Simulation summary

crystal & symmetry & method & remark & result \\
\hline
AsTeCl & P6$_{3}$mc & PET-MAD-S 1.6+D3(BJ) (machine-learned potential) & - & elastic constant C$_{44}$ 17.58 GPa; Poisson's ratio (Voigt–Reuss–Hill average) 0.235 \\
In$_{5}$GaSb$_{6}$ & P3m1 & PET-MAD-S 1.6 (machine-learned potential) & - & elastic constant C$_{44}$ 16.58 GPa; Poisson's ratio (Voigt–Reuss–Hill average) 0.295; empirically estimated Vickers hardness 3.152 GPa; speed of sound (longitudinal, polycrystalline) 3.581 km s⁻¹; transverse sound velocity v$_{t}$ of the polycrystalline aggregate 1.931 km s⁻¹; θ$_{D}$^el 198.1 K \\
HfNbAsP & P$\bar{6}$m2 & MACE-MPA-0 (machine-learned potential) & - & elastic constant C$_{44}$ 128.7 GPa; Poisson's ratio (Voigt–Reuss–Hill average) 0.268; speed of sound (longitudinal, polycrystalline) 5.390 km s⁻¹; transverse sound velocity v$_{t}$ of the polycrystalline aggregate 3.037 km s⁻¹; θ$_{D}$^el 384.5 K \\
BaPtWO$_{6}$ & P312 & PET-OMat-S (machine-learned potential) & - & elastic constant C$_{44}$ 30.57 GPa; Poisson's ratio (Voigt–Reuss–Hill average) 0.331; speed of sound (longitudinal, polycrystalline) 4.319 km s⁻¹; transverse sound velocity v$_{t}$ of the polycrystalline aggregate 2.171 km s⁻¹; θ$_{D}$^el 287.5 K \\
TiRh$_{4}$Zn$_{2}$Ge & P4/mmm & PET-OMat-S (machine-learned potential) & - & elastic constant C$_{44}$ 80.31 GPa; Poisson's ratio (Voigt–Reuss–Hill average) 0.336; speed of sound (longitudinal, polycrystalline) 5.314 km s⁻¹; transverse sound velocity v$_{t}$ of the polycrystalline aggregate 2.639 km s⁻¹; θ$_{D}$^el 365.8 K \\
MgHg$_{4}$O$_{5}$ & I$\bar{4}$ & MACE-MPA-0 (machine-learned potential) & doubtful: the cell is unstable against strain in DFT & elastic constant C$_{44}$ 22.60 GPa; Poisson's ratio (Voigt–Reuss–Hill average) 0.426; speed of sound (longitudinal, polycrystalline) 3.564 km s⁻¹; transverse sound velocity v$_{t}$ of the polycrystalline aggregate 1.280 km s⁻¹; θ$_{D}$^el 168.1 K \\
In3Ga3As2Sb4 & P3m1 & SevenNet-l3i5 (machine-learned potential) & - & elastic constant C$_{44}$ 14.60 GPa; Poisson's ratio (Voigt–Reuss–Hill average) 0.305; empirically estimated Vickers hardness 2.471 GPa; speed of sound (longitudinal, polycrystalline) 3.316 km s⁻¹; transverse sound velocity v$_{t}$ of the polycrystalline aggregate 1.755 km s⁻¹; θ$_{D}$^el 185.9 K \\
Zn$_{2}$Ga$_{3}$InO$_{8}$ & R$\bar{3}$m & SevenNet-0 (machine-learned potential) & - & elastic constant C$_{44}$ 52.54 GPa; Poisson's ratio (Voigt–Reuss–Hill average) 0.333; speed of sound (longitudinal, polycrystalline) 6.284 km s⁻¹; transverse sound velocity v$_{t}$ of the polycrystalline aggregate 3.143 km s⁻¹; θ$_{D}$^el 465.9 K \\
HfZrMoN3 & P63mc & PET-OMat-S (machine-learned potential) & - & elastic constant C$_{44}$ 109.8 GPa; Poisson's ratio (Voigt–Reuss–Hill average) 0.306; speed of sound (longitudinal, polycrystalline) 6.412 km s⁻¹; transverse sound velocity v$_{t}$ of the polycrystalline aggregate 3.388 km s⁻¹; θ$_{D}$^el 503.9 K \\
SrPtCu$_{4}$ & P$\bar{6}$m2 & PET-OMAD-S (machine-learned potential) & - & elastic constant C$_{44}$ 49.49 GPa; Poisson's ratio (Voigt–Reuss–Hill average) 0.318; speed of sound (longitudinal, polycrystalline) 4.196 km s⁻¹; transverse sound velocity v$_{t}$ of the polycrystalline aggregate 2.170 km s⁻¹; θ$_{D}$^el 287.5 K \\
AuCuInGaSe4 & I-4 & PET-OMat-S (machine-learned potential) & - & elastic constant C$_{44}$ 24.93 GPa; highest phonon frequency at q = 0 for the cell used in the calculation 221.7 cm-1; Poisson's ratio (Voigt–Reuss–Hill average) 0.343; speed of sound (longitudinal, polycrystalline) 3.622 km s⁻¹; transverse sound velocity v$_{t}$ of the polycrystalline aggregate 1.772 km s⁻¹; θ$_{D}$^el 201.5 K \\
KSrSCl & R3m & PET-OMat-S (machine-learned potential) & - & elastic constant C$_{44}$ 13.12 GPa; Poisson's ratio (Voigt–Reuss–Hill average) 0.251; speed of sound (longitudinal, polycrystalline) 4.056 km s⁻¹; transverse sound velocity v$_{t}$ of the polycrystalline aggregate 2.340 km s⁻¹; θ$_{D}$^el 246.7 K \\
Sc$_{2}$RhPd & P4/mmm & MACE-MPA-0 (machine-learned potential) & - & elastic constant C$_{44}$ 45.99 GPa; Poisson's ratio (Voigt–Reuss–Hill average) 0.340; speed of sound (longitudinal, polycrystalline) 4.921 km s⁻¹; transverse sound velocity v$_{t}$ of the polycrystalline aggregate 2.422 km s⁻¹; θ$_{D}$^el 312.3 K \\
Cd$_{2}$Zn$_{5}$STe$_{6}$ & R3m & PET-OMat-S (machine-learned potential) & - & elastic constant C$_{44}$ 15.87 GPa; Poisson's ratio (Voigt–Reuss–Hill average) 0.310; speed of sound (longitudinal, polycrystalline) 3.447 km s⁻¹; transverse sound velocity v$_{t}$ of the polycrystalline aggregate 1.809 km s⁻¹; θ$_{D}$^el 193.8 K \\
NaLiTeO$_{4}$ & I$\bar{4}$ & MACE-MPA-0 (machine-learned potential) & doubtful: it relaxed to a cell whose proportions differ from the given one's by over 8% & elastic constant C$_{44}$ 14.07 GPa; Poisson's ratio (Voigt–Reuss–Hill average) 0.324; speed of sound (longitudinal, polycrystalline) 3.915 km s⁻¹; transverse sound velocity v$_{t}$ of the polycrystalline aggregate 1.996 km s⁻¹; θ$_{D}$^el 258.3 K \\
CaScAu2Pb2 & P-3m1 & PET-OMat-S (machine-learned potential) & - & elastic constant C$_{44}$ 16.80 GPa; Poisson's ratio (Voigt–Reuss–Hill average) 0.351; speed of sound (longitudinal, polycrystalline) 2.612 km s⁻¹; transverse sound velocity v$_{t}$ of the polycrystalline aggregate 1.252 km s⁻¹; θ$_{D}$^el 143.7 K \\